Computed values

| Compound | Space group | Method | Atomic volume [Å³/atom] |
|---|---|---|---|
| Br₅CsRb₂Sr | Immm | r2SCAN+rVV10 | 42.5 |
| Br₈H₂TeTl | P1̄ | r2SCAN+rVV10 | 30.1 |
| CCd₂F₂N₂ | C2/m | r2SCAN | 14.5 |
| IrTi₃Zr₂ | P6₃/mmc | r2SCAN | 18.3 |
| AmCsS₄ | P4/nbm | r2SCAN+rVV10 | 25.9 |
| F₆KW | P1̄ | r2SCAN+U | 14.9 |
| La₅Pb₃ | P6₃/mcm | r2SCAN | 35.6 |
| Pd5Sn7 | I4mm | r2SCAN | 21.1 |
| Er₂K₃ScSe₆ | C2/m | r2SCAN+rVV10 | 27.1 |
| YPd4In8 | I4/mmm | r2SCAN | 20.3 |
| CrNpO₆Sr₂ | I4/m | r2SCAN+U | 13.4 |
| BaIn₃Mg₃ | Pmmn | r2SCAN | 27.4 |